Simulation summary

ordered Mg0.5Cd0.5Te (#115) by r2SCAN → bulk modulus 39 GPa